[DFT-r2SCAN] Sr3PtZn3 [Imm2, orthorhombic], (001)-oriented surface: surface energy = 0.37 J/m2
[a thermal average over PBEsol's bands (fitted to HSE06's, with spin-orbit coupling)] B3 BeS: holes' conductivity mass on HSE06's bands = 0.771 mₑ
[DFT-r2SCAN] RuSi2 [Cmce, orthorhombic]: shear modulus = 123 GPa, Young's modulus = 306 GPa
[evGW0 from r2SCAN] ZrNbO4 [C2/m]: least direct gap by evGW0 = 1.56 eV
[DFT-r2SCAN] Hf2CoIn [P4/mmm, tetragonal]: volume = 18.7 Å³/atom
[phonons alone in r2SCAN, at 300 K] Li6Mg [R-3]: mean free path of electrons at 300 K in r2SCAN, with any correction for spin-orbit coupling = 8.7 nm, phonon-limited resistivity at 300 K in r2SCAN, with any correction for spin-orbit coupling = 15.06 μΩ cm
[DFT-HSE06] Rb2Hg(TeO3)2 [R-3m]: calculated band gap = 3.74 eV
[r2SCAN+rVV10] rhombohedral InSe, (11-20)-oriented surface: surface energy = 0.76 J/m2
[r2SCAN, averaged at 300 K, over all directions] RaSiO3 [Pm-3m]: mean hole mass = 1.23 mₑ
[DFT-r2SCAN] MnFeCo2 [P4/mmm, tetragonal]: energy of formation = -0.20 eV/atom
[DFT-PBEsol] Tb5Ga2Bi2 [Cmce, orthorhombic] (remark: 4f levels left out): calculated band gap = 0.00 eV
[DFT-HSE06] Ag2CdSnSe3S [Cm, monoclinic]: calculated band gap = 0.82 eV
[r2SCAN, for the best-conducting or the mean polarisation] Zr5Sn3Se [P63/mcm] (remark: above a zero of ε1 at 0.34 eV that is too damped to count): energy of the lowest plasmon for the best-conducting or the mean polarisation = 16.86 eV
[DFT-r2SCAN] Y3Au4Ga7 [Immm, orthorhombic]: highest vibration at Γ, without the longitudinal shift = 213 cm⁻¹, lowest optical vibration = 39 cm⁻¹, frequency of Y in step with its own copies = 119.2 cm⁻¹
[DFT-r2SCAN] Y2TeSe2 [Immm, orthorhombic]: volume = 32.2 Å³/atom
[DFT-r2SCAN] CsGaBr4 [Pnma, orthorhombic]: net moment = 0.00 μB/atom